{"formula": "WPd₅Pt₃", "sg": "Imm2, No. 44", "xc": "rSCAN", "N(E) within ~0.4 eV of E_F [states/eV per atom]": 0.810}
{"formula": "half-Heusler TiRhSb", "case": "(110) facet, t_film = 10.7 Å", "xc": "LDA", "remark": "doubtful: it includes the strain energy of another functional's geometry", "E_surf [J m-2]": 1.89}
{"formula": "ThCu₂P₂", "sg": "P3̄m1, No. 164", "case": "(112̄0) facet, t_film = 7.9 Å", "xc": "HSE06", "ionization potential [eV]": 3.92}
{"formula": "V₅Al₂", "sg": "C2/m, No. 12", "case": "(001) facet, t_film = 6.6 Å", "xc": "r²SCAN-L", "remark": "doubtful: it includes the strain energy of another functional's geometry", "E_surf [J m-2]": 2.52}
{"formula": "PuGe3", "sg": "Pm-3m", "case": "(111) surface, 9.7 Å film", "xc": "r2SCAN", "remark": "not the ground state; doubtful: it includes the strain energy of another functional's geometry", "E_surf [J m-2]": 0.77}
{"formula": "Au4CuSn3", "sg": "P-6m2", "case": "neutral Cu-on-Sn antisite (site 1 of 2), 32-atom cell", "xc": "PBEsol", "N(E) within ~0.4 eV of E_F [states/eV per atom]": 0.404}
{"formula": "SnPt₃SSe₇", "sg": "P3m1, No. 156", "case": "neutral selenium vacancy defect (site 4 of 7), 36-atom cell, chemical potentials of the pure elements", "xc": "HSE06+D3(BJ)", "remark": "doubtful: it includes the strain energy of another functional's geometry", "E_form [eV]": 2.49}
{"formula": "MgCdSTe", "sg": "I212121", "case": "neutral S vacancy, 32-atom cell, from the pure elements", "xc": "r²SCAN+rVV10", "E_form [eV]": 3.58}
{"formula": "TiRuRhZn", "case": "(110)-oriented film, ca. 9 Å thick, outermost rhodium exchanged for iridium", "xc": "vdW-DF-cx", "E_vac − E_F [eV]": 4.41}
{"formula": "Ca₂LaFeO₆", "sg": "R3̄, No. 148", "case": "neutral calcium on the lanthanum site, 40-atom simulation cell", "xc": "PBEsol+DMFT", "remark": "not the ground state", "maximum dynamically screened moment of a d shell in the paramagnetic state [μB]": 2.901, "largest unscreened (instantaneous) d-shell local moment [μB]": 3.165}
{"formula": "TaRhP", "sg": "Pnma", "case": "(001) surface, 10.7 Å film", "xc": "HISS", "remark": "doubtful: it includes the strain energy of another functional's geometry", "E_surf [J m-2]": 2.52}
{"formula": "V2GaC", "sg": "P63/mmc", "xc": "SG4", "N(E) within ~0.4 eV of E_F [states/eV per atom]": 0.575}
{"formula": "Ba2Mg4Sn3Sb", "sg": "P-4m2", "case": "neutral Sb-on-Mg antisite (site 1 of 3), 40-atom cell", "xc": "r²SCAN+SOC", "remark": "doubtful", "N(E) within ~0.4 eV of E_F [states/eV per atom]": 0.176}
{"formula": "Co₂Ni₃Al₂", "sg": "C2/m, No. 12", "case": "(100) facet, t_film = 7.5 Å", "xc": "PBEsol", "E_surf [J m-2]": 2.55}
{"formula": "Au₃Cu", "sg": "Pm3̄m, No. 221", "case": "zinc-for-gold substitution, 1 out of 24", "xc": "r²SCAN+rVV10", "substitutional energy [eV]": -0.43}
{"formula": "YHOS", "sg": "P2₁/m, No. 11", "xc": "SevenNet-l3i5 (machine-learned potential)", "arithmetic mean of the Voigt and Reuss shear moduli [GPa]": 27.63, "Young's modulus E in the Hill approximation [GPa]": 72.42, "isotropic Poisson ratio (VRH)": 0.310, "polycrystalline longitudinal elastic wave velocity v_l [km/s]": 5.276, "polycrystalline shear wave velocity [km/s]": 2.767, "Debye temperature (elastic) [K]": 366.6}
{"formula": "BaCaGa", "sg": "P4/nmm, No. 129", "case": "neutral oxygen in an interstitial position, 24-atom simulation cell", "xc": "PBEsol", "N(E) within ~0.4 eV of E_F [states/eV per atom]": 1.153}
{"formula": "Au₅Cu₆Zn", "sg": "Immm, No. 71", "case": "(001) facet, t_film = 17.7 Å", "xc": "r2SCAN", "remark": "doubtful", "N(E) within ~0.2 eV of E_F [states/eV per atom]": 0.304}
{"formula": "ordered Sn₀.₆Ge₀.₄", "sg": "Cm, No. 8", "case": "indium-for-germanium substitution (next to 3 Ge and 1 Sn), 1 out of 12", "xc": "LDA", "N(E) within ~0.4 eV of E_F [states/eV per atom]": 0.158}
{"formula": "AlBN₂", "sg": "P4̄m2, No. 115", "case": "(100) facet, t_film = 4.2 Å", "xc": "PBEsol", "E_surf [J m-2]": 2.49}
{"formula": "Ba4CaF10", "sg": "I4/m", "xc": "r2SCAN", "average electron effective mass [m_0]": 0.54}
{"formula": "ordered Sn₀.₂₅Ge₀.₇₅O₂", "sg": "C2/m, No. 12", "case": "neutral oxygen vacancy defect (site 2 of 3), 36-atom cell, chemical potentials of the pure elements", "xc": "SevenNet-0 (machine-learned potential)", "E_form [eV]": 3.95}
{"formula": "TiCuAl₆", "sg": "Cmmm, No. 65", "case": "neutral titanium vacancy defect, 32-atom cell, chemical potentials of the pure elements", "xc": "r²SCAN+rVV10", "E_form [eV]": 2.65}
{"formula": "Pd₃In₂As", "sg": "Cmc2₁, No. 36", "case": "(100) facet, t_film = 5.8 Å", "xc": "PBEsol", "mean nearest-neighbour distance [angstrom]": 2.534, "minimum nearest-neighbour distance [angstrom]": 2.448}
{"formula": "K₂NaFeO₃", "sg": "Cmme, No. 67", "case": "fluorine-for-oxygen substitution (next to 1 Fe), 1 out of 12", "xc": "r²SCAN+rVV10", "substitutional energy [eV]": -0.98}
{"formula": "ScSnSbTe₄", "sg": "Cm, No. 8", "xc": "GW (G0W0@r²SCAN)", "calculated energy gap [eV]": 0.64}
{"formula": "CuI₂Br", "sg": "P2₁/m, No. 11", "xc": "PBEsol", "Debye temperature (elastic) [K]": 139.5}
{"formula": "Na4TlI5", "sg": "Immm", "case": "(001) surface, 11.5 Å film", "xc": "HSE06", "CBM depth below vacuum [eV]": 1.90}
{"formula": "Ti₂In₅", "sg": "P4/mbm, No. 127", "case": "(100) facet, t_film = 5.0 Å", "xc": "PBEsol", "N(E) within ~0.2 eV of E_F [states/eV per atom]": 1.429}
{"formula": "ScFeSi", "sg": "P4/nmm, No. 129", "xc": "PET-OMat-S (machine-learned potential)", "arithmetic mean of the Voigt and Reuss shear moduli [GPa]": 55.03, "Young's modulus E in the Hill approximation [GPa]": 141.2, "c11 [GPa]": 191.3, "c12 [GPa]": 59.94, "c13 [GPa]": 80.42, "c33 [GPa]": 153.6}
{"formula": "Sn₃AsTe₂", "sg": "C2/m, No. 12", "case": "(001) facet, t_film = 19.7 Å", "xc": "LDA", "remark": "doubtful: it includes the strain energy of another functional's geometry", "E_surf [J m-2]": 0.37}
{"formula": "W₂Ru₃Ir₃", "sg": "P6̄m2, No. 187", "case": "hafnium-for-tungsten substitution (site 1 of 2), 1 out of 6", "xc": "PBEsol", "substitutional energy [eV]": -0.56}